Simulation summary

Task: estimate the r²SCAN result for ScGaAl2N4 (space group Cmmm) (+1.2% uniaxial strain along [100]).
Answer: volume 9.5 A^3/atom

Q: What does rSCAN give for monoclinic Al3BN2P2 (space group Cm)?
A: The hole effective mass m_h* harmonically averaged over directions is 0.394 m₀.

Task: estimate the PBEsol result for 9R-BaRuO3 (space group R-3m) (-1.2% uniaxial strain parallel to [11-20]) (remark: doubtful: the average over energy may be far from the value at the Fermi level itself, and can even change the other way).
Answer: N(E) within ~0.4 eV of E_F 0.586 states/eV per atom

Q: What does HSE06+D3(BJ) give for SiGe3S4Se4 (space group P1)?
A: The Voigt–Reuss–Hill shear modulus is 10.31 GPa, the polycrystalline Young's modulus (Hill) is 26.06 GPa, the maximum zone-centre phonon frequency ω_max of the modelled cell is 546.2 1/cm, the mixing energy relative to SiSSe and GeSSe in the P21/c structure is 0.600 meV atom⁻¹ and the Poisson's ratio (Voigt–Reuss–Hill average) is 0.264.

Task: estimate the v2-sregTM result for tetragonal Mn2FeAl3 (space group P4/mmm) (strained +6.75% in shear between [001] and [110]).
Answer: N(E) within ~0.2 eV of E_F 0.574 states/eV per atom, spin polarization near E_F -53.82 % and largest single-site spin moment (m_max) 2.081 μ_B

Task: estimate the HSE06 result for tetragonal ordered Cd0.25Zn0.75Se (space group P-4m2) (remark: without LO-TO splitting).
Answer: highest phonon wavenumber at q = 0 (without LO–TO splitting) 231 1/cm

Task: estimate the PET-MAD-S 1.6 (machine-learned potential) result for cubic HfPdCuSn (space group F-43m) (remark: without LO-TO splitting).
Answer: highest phonon wavenumber at q = 0 (without LO–TO splitting) 158 1/cm

Task: estimate the HSE06 result for orthorhombic CaAg2 (space group Imma) (ε_biax = +3% in the (010) plane).
Answer: N(E) within ~0.2 eV of E_F 0.332 states/eV per atom, E_strained − E_unstrained 13.74 meV atom⁻¹ and average in-plane normal stress (+ tensile, − compressive) 2.842 GPa

Q: What does PBEsol give for cubic MnRhPtIn (space group F-43m)?
A: The formation enthalpy is -0.31 eV per atom.

Task: estimate the r²SCAN result for cubic CrRh3 (space group Pm-3m).
Answer: total magnetic moment per atom 0.44 Bohr magnetons per atom

Q: What does PBEsol give for hexagonal ScTe (space group P6_3/mmc)?
A: The lowest Γ-point phonon frequency excluding acoustic modes (imaginary reported as negative) is 77.11 1/cm.

Task: estimate the r²SCAN result for rhombohedral NaBiSeTe (space group R3m).
Answer: formation enthalpy -0.75 eV per atom